Computed values

Formula; Space group; System; Theory; Remark; Result
AlN; -; beryllium–sulfur complex (Be_Al–S_N), charge state 0; r²SCAN; -; "mean Bader charge per atom for 3 N atoms lying 2.2 Å from the defect center -2.39 e; mean Bader charge per atom for 3 Al atoms lying 2.8 Å from the defect center 2.37 e; atoms-in-molecules (AIM) charge of one aluminum atom 2.9 Å from the defect's center 2.40 e; atoms-in-molecules (AIM) charge of one nitrogen atom 3.0 Å from the defect's center -2.39 e; mean Bader charge per atom for 2 Al atoms lying 3.1 Å from the defect center 2.40 e; mean Bader charge per atom for 2 Al atoms lying 3.5 Å from the defect center 2.40 e"
wurtzite GaN; P63mc; B on Ga's site next to Sc on Ga's site, charge 0; r²SCAN; -; "atoms-in-molecules (AIM) charge of one nitrogen atom 1.1 Å from the defect's center -1.81 e; atoms-in-molecules (AIM) charge of one nitrogen atom 1.9 Å from the defect's center -1.70 e; mean Bader charge per atom for 2 N atoms lying 2.7 Å from the defect center -1.66 e; mean Bader charge per atom for 4 Ga atoms lying 2.7 Å from the defect center 1.59 e; mean Bader charge per atom for 2 N atoms lying 2.8 Å from the defect center -1.73 e; atoms-in-molecules (AIM) charge of one nitrogen atom 3.5 Å from the defect's center -1.67 e"
p(2×2) asymmetric-dimer reconstruction of clean Si(100); -; "N atom (in C12H29N3Ta; bonded to 2 C and Ta; one of 2 alike) of reacted Ta(NtBu)(NEt2)3 (split into C12H29N3Ta (on Si) and C4H10N (on Si)), 0.42 nm⁻² coverage"; r²SCAN on r²SCAN+rVV10 geometries; other products may be lower; "net Bader charge of the nitrogen atom in the ground state -1.27 e; Bader charge on N in the core-hole state, including the charge of the hole -1.19 e; number of electrons gained by the adsorbate on core-hole formation from Bader analysis, which overestimates the charge transfer 0.39; CLS_max − CLS_min for N 1s over like atoms (initial state) 0.14 eV"
β-Si3N4(0001) with 6.0 NH2 and 6.0 NH per nm²; -; "surface N atom (bonded to 2 H and Si, and to Ni of the adsorbate; donating an H bond to N; level with the adsorbate-free surface's top heavy atom) beside the adsorbed product of the step Ni(CO)4 → Ni(CO)3* + CO, coverage 0.67 per nm²"; r²SCAN on r²SCAN+rVV10 geometries; the product may have lower forms; "net Bader charge of the nitrogen atom in the ground state -1.57 e; Bader charge on N in the core-hole state, including the charge of the hole -1.44 e"